Computed values

We ran r²SCAN on lead substituting for thallium (PbTl) in NaMoTl2F6 (No. 225) (1 out of 6) and found that its length of lattice vector a is 8.617 Å, its average bond length at the dopant site (12 nearest neighbors) is 3.034 Å and its ΔV_atom/V_atom is 0.546 %.
When VMo2TaS8 (No. 25) is calculated with r2SCAN+D3(BJ), the mean density of states in a window of roughly ±0.4 eV centred on E_F is 0.470 states/eV per atom.
When ScRhPt2 (No. 123) is calculated with LDA, the mean density of states in a window of roughly ±0.4 eV centred on E_F is 0.808 states/eV per atom.
When CrGa2Sb2(010) surface (No. 72) (5.8-Å-thick slab) is calculated with HSE (remark: doubtful), the spin polarisation near the Fermi level is 29.78 %.
We ran revTPSS on LiBC (No. 194) (remark: doubtful: it includes the strain energy of another functional's geometry) and found that its ΔH_f is -0.43 eV per atom.
We ran GGA-PBEsol on a slab cut parallel to the (100) plane of W2RuNi (~8 Å thick ({110} of the parent tetragonal lattice)) and found that its workfunction is 4.68 eV.
When a neutral selenium monovacancy (VSe) (5-fold site) in Sr3La3ScSe8 (No. 166) (30-atom supercell) is calculated with r²SCAN, the mean density of states in a window of roughly ±0.4 eV centred on E_F is 0.457 states/eV per atom.
We ran vdW-DF3-opt2 on the (001) surface of Al2GeO5 (Cmcm) (14.2 Å film) and found that its electron affinity is 4.72 eV.
We ran r²SCAN on germanium substituting for silicon (GeSi) in NaAlSi (No. 129) (1 out of 8) and found that its mean density of states in a window of roughly ±0.4 eV centred on E_F is 0.111 states/eV per atom.
When a neutral aluminum monovacancy (VAl) in LaZn2Al2 (No. 139) (25-atom cell, μ_i = μ_i(pure element)) is calculated with GGA-PBEsol, the defect formation energy is 2.03 eV.
When a neutral S vacancy (site 1 of 5) in Hf4S5Te3 (Pm) (24-atom cell) is calculated with HSE06+D3(BJ), the theoretical maximum bandgap in the neighbourhood of the Fermi energy is 0.293 eV and the theoretical occupied-unoccupied gap is 0.293 eV.
When calcium substituting for potassium (CaK) in KLaTa2O6 (No. 225) (1 out of 4) is calculated with HSE, the substitutional energy is 0.12 eV.